Computed values

- monoclinic S6 Sn2 Zr1 (space group C2/m, #12), sheet, 2L: LDA valence band maximum below the vacuum level 6.72 eV
- B31 NiSi, (001) surface plane, 11.2 Å thick: LDA (remark: doubtful: it includes the strain energy of another functional's geometry) surface formation energy 2.38 J/m2
- trigonal Hf1 Mo1 Se3 Te1 (space group P3m1, #156): rev-vdW-DF2 electronic DOS in a window of about ±0.4 eV centered on the Fermi energy 0.444 states/eV per atom
- hexagonal Co9 Ir1 Rh2 (space group P-62m, #189): PET-OMat-S (machine-learned potential) S-wave velocity of the polycrystalline material 3.137 km/s, elastic-constant Debye temperature T_D 454.8 K
- C15 MgZn2 (space group Fd-3m): GGA-PBE a 7.375 Å
- tetragonal Fe1 Mn1 (space group P4/mmm, #123), (101) surface plane, 5.9 Å thick: GGA-PBEsol (remark: doubtful) electron work function 5.25 eV
- orthorhombic Ag2 Pd1 Sn1 (space group Pmmn, #59), (001) surface plane, 10.3 Å thick: LDA mean nearest-neighbour (NN) spacing 2.772 Å, height difference between the highest and lowest nuclei in the film 8.485 Å, minimum interatomic distance 2.745 Å
- wurtzite AlAs (space group P63mc), Zn substituting for Al, 12.5% Zn: RPBE calculated width of the largest electronic gap close to E_F 1.724 eV, calculated HOMO-LUMO gap 0.000 eV [experiment: undoped AlAs (cubic, F-43m): band gap 2.16 eV (indirect)]
- Hf2TaNbB8 (space group Pmmm): SevenNet-0 (machine-learned potential) V/N 9.6 A^3/atom
- MoReS4 (space group Pm), sheet, 2 layers: PBE+D3(BJ) energy of cleavage 0.59 J/m2
- trigonal Hg2 S3 Se1 Zn2 (space group P3m1, #156): GGA-PBE G_H 20.44 GPa, Hill Young's modulus E_H 54.64 GPa, c11 80.78 GPa, c12 43.28 GPa, c13 37.66 GPa
- tetragonal Co1 Ru1 Si4 (space group P4/mmm, #123): AM05 (remark: doubtful: it includes the strain energy of another functional's geometry) mixing enthalpy with respect to Fm-3m CoSi2 and Fm-3m RuSi2 -17.78 meV atom⁻¹
- rhombohedral Bi1 Li2 Nb1 O6 (space group R-3, #148), (11-20) surface plane, 7.9 Å thick: LDA valence band maximum below the vacuum level 7.23 eV
- 1T-CrTe2: rev-vdW-DF2 V/N 25.2 A^3/atom
- orthorhombic Cd3 S1 Se2 (space group Imm2, #44), (010) surface plane, 6.4 Å thick: HSE06@PBE calculated smallest direct gap 2.435 eV
- cubic Al3 In1 N4 (space group Pm-3m, #221): GGA-PBE calculated width of the largest electronic gap close to E_F 2.106 eV, calculated HOMO-LUMO gap 2.106 eV
- SiS2-type BeBr2: LDA (remark: doubtful: it includes the strain energy of another functional's geometry) enthalpy of formation -1.29 eV atom⁻¹ [experiment: formation enthalpy -88.4 kcal/mol, or -1.28 eV/atom (298 K)]
- Ba2SrCaTi4O12 (space group Imm2): GGA-PBE electron band mass 0.62 m₀
- triclinic Sb4 Se3 Te3 (space group P-1, #2), sheet, 2L: PBE+D3(BJ) electron work function 4.75 eV
- CsCl (space group Pm-3m), Se substituting for Cl, 1 in 16: GGA-PBEsol (remark: doubtful: it includes the strain energy of another functional's geometry) substitution energy E_sub 3.45 eV
- CsCl-type RbI (space group Pm-3m, #221), (110) surface plane, 15.4 Å thick: PBEsol+D3 calculated smallest direct gap 3.301 eV [experiment: bulk RbI (rocksalt, Fm-3m): band gap 6.1 eV]
- tetragonal Ge2 Hf1 O8 Zr1 (space group I-4, #82): GGA-PBE a 4.912 Å, lattice parameter c 10.65 Å
- monoclinic Au1 Bi1 Te4 (space group P2/m, #10): GGA-PBEsol electronic DOS in a window of about ±0.4 eV centered on the Fermi energy 0.399 states/eV per atom
- SiGe3N4O2 (space group P1), neutral Ge vacancy (site 1 of 3), 30-atom cell: GGA-PBEsol average outward breathing displacement of the defect's nearest neighbours 0.059 Å, maximum host-atom displacement Δr_max 0.214 Å